DFT results

MgIn2SiN4 (space group I-42m), under biaxial strain of +2.4% in the (001) plane, other dimensions fixed by LAK => reciprocal of the direction-averaged inverse hole effective mass 0.936 m_e